(110)-oriented CaNbO₄ surface (space group P1̄), 3.7 Å thick film by DFT (PBEsol) → VBM depth below vacuum 5.96 eV
PbCdSeTe (space group P1), neutral Teᵢ, simulation box of 36 atoms by r2SCAN50 → theoretical largest gap near E_F 2.915 eV, theoretical E_gap (HOMO-LUMO) 2.915 eV
Hf₄SSe₇ (space group P3m1), neutral V_Se (site 4 of 7), simulation box of 36 atoms by DFT-LDA (remark: doubtful) → theoretical largest gap near E_F 0.347 eV
K₂MgZrSe₂S₂ (space group P2/m) by DFT-LDA (remark: doubtful: it includes the strain energy of another functional's geometry) → mixing energy relative to K₂MgZrS₄ and K₂MgZrSe₄ in the P2/m structure 3.848 meV per atom
Cs2CaI4 (space group I4/mmm), Se substituting for I (2-fold site), 1 in 20 by HSE06 hybrid DFT → net μ_spin per cell 1 Bohr magnetons, largest local spin magnetic moment μ_spin 0.515 Bohr magnetons
Mg₂Pd₂Pt₄B (space group I4/mmm) by LAK → density of states within about 0.4 eV of the Fermi energy 0.481 states/eV per atom
Y₄ScS₅ (space group I4/mmm), neutral V_S (next to 6 Y), simulation box of 50 atoms by HSE06 hybrid DFT → density of states within about 0.4 eV of the Fermi energy 0.409 states/eV per atom
VCrB2 (space group Amm2), W substituting for V, 1 in 7 by r2SCAN meta-GGA → a 2.938 Å, lattice constant b 2.985 Å, length of lattice vector c 7.932 Å, avg. dopant–NN distance (7 neighbors) 2.260 Å, per-atom volume change ΔV/V_0 1.417 %
L10 VPt by HSE06 hybrid DFT → density of states within about 0.2 eV of the Fermi energy 0.432 states/eV per atom, Fermi velocity averaged over the Fermi surface 6.840 10⁵ m/s
Ca₂Ni₃P₄ (space group P4̄m2) by N12 → density of states within about 0.4 eV of the Fermi energy 0.489 states/eV per atom
MnS2, Fe substituting for Mn in a sheet, 8.33% Fe by r2SCAN meta-GGA → thickness t measured between outermost atomic centres 2.617 Å, avg. dopant–NN distance (6 neighbors) 2.306 Å, relative change in area per atom -0.378 %
(010)-oriented CsAuS surface (space group Cmcm), 8.4 Å thick film by HISS (remark: doubtful: differences from other cells or methods may come from unequal k-meshes, smearings or other settings) → electron affinity χ 1.91 eV
Mg2YNi, (001) film, about 12 Å thick (on the ordered crystal's own axes) by r2SCAN meta-GGA → WF 3.20 eV
Sn₆Se₄S (space group C2) by r2SCAN meta-GGA → volume per atom 27.0 A^3/atom
(110)-oriented RuPt₄Pd surface (space group P4/mmm), 7.7 Å thick film by optB88-vdW → WF 5.73 eV
Mg₃ZnSi₄N₈ (space group P1) by rev-vdW-DF2 (remark: doubtful: it includes the strain energy of another functional's geometry) → formation energy from the elements -1.18 eV per atom